Simulation summary

DFT-r2SCAN run on ZnGeO3 (C2/m) finished: average volume per atom = 10.4 Å3/atom
DFT-r2SCAN run on monoclinic Eu2Sr21O24 (P2/m, no. 10) finished: average volume per atom = 17.3 Å3/atom
DFT-r2SCAN run on rhombohedral Co2Zr6NaCsP4S4 (R-3m, no. 166) finished: average volume per atom = 19.5 Å3/atom
DFT-r2SCAN run on hexagonal AlFe6Sb3 (P6_3/m, no. 176) finished: average volume per atom = 17.1 Å3/atom
DFT-r2SCAN run on AgNb2Se4 (Cmcm) finished: average volume per atom = 23.0 Å3/atom
r2SCAN+U run on trigonal NiAs2O6 (P-31m, no. 162) finished: average volume per atom = 9.8 Å3/atom
r2SCAN+rVV10 run on monoclinic Co2Sb3As (P2_1, no. 4) finished: average volume per atom = 18.6 Å3/atom
r2SCAN+rVV10 run on hexagonal Mo13N24 (P-6m2, no. 187) finished: average volume per atom = 9.5 Å3/atom